Computed values

AsFe<sub>32</sub>S<sub>23</sub>Se<sub>8</sub> [Cm], (001) face; r2SCAN; surface energy per unit area: 0.04 J m⁻²
Mn<sub>3</sub>Ni<sub>2</sub>O<sub>8</sub> [P-1]; r2SCAN; volume: 9.5 Å3/atom
F<sub>3</sub>GaV [Imma]; HSE06; average altermagnetic splitting ⟨ΔE⟩ from HSE06: 0.006 eV
Sb<sub>7</sub>Se<sub>13</sub>Ta [R3m], spin-restricted; r2SCAN+rVV10; ρ: 5.05 g/cm³; cohesive energy: 3.27 eV atom⁻¹
NdCr2Fe2Al8 [Fmmm]; r2SCAN (remark: 4f moments left out); volume increase of the magnetic state relative to the nonmagnetic state: 6.08 %; magnetic deformation Σ<sub>M</sub>: 1.33 %
CdK<sub>4</sub>O<sub>3</sub> [Imm2]; HSE06; theoretical bandgap: 2.61 eV
Mg<sub>3</sub>ScSi<sub>8</sub>W<sub>6</sub> [P1]; PBEsol; theoretical bandgap: 0.00 eV
GeTeTl [R-3m]; r2SCAN+rVV10; shear modulus: 17 GPa; modulus of elasticity: 43 GPa
CuSnV<sub>2</sub> [C2/m]; r2SCAN; ρ: 7.78 g/cm³; cohesive energy: 4.16 eV atom⁻¹
BiGa<sub>2</sub>O<sub>5</sub> [Pc]; r2SCAN+rVV10; ΔH<sub>f</sub>: -1.75 eV atom⁻¹
Al<sub>4</sub>Fe<sub>8</sub>Y [I4/mmm]; r2SCAN; ρ: 5.88 g/cm³; ΔE vs. competing phases: 77 meV atom⁻¹; cohesive energy: 4.47 eV atom⁻¹; N(E<sub>F</sub>): 0.60 per eV per atom
BiMnO3 [P63cm]; r2SCAN+rVV10 (remark: with spin-orbit coupling); ΔE vs. competing phases: 122 meV atom⁻¹
AlFe<sub>3</sub>Nb<sub>2</sub> [P6<sub>3</sub>/mmc], (10-12) face; r2SCAN; surface energy per unit area: 2.68 J m⁻²
Al<sub>22</sub>Mg<sub>7</sub>O<sub>40</sub> [Cm], (001) face; r2SCAN; surface energy per unit area: 2.19 J m⁻²
Cr2Al [P-3m1], (01-11) surface; r2SCAN+rVV10; surface energy per unit area: 2.27 J m⁻²
Ti4GeN3 [P63/mmc]; r2SCAN; volume: 11.1 Å3/atom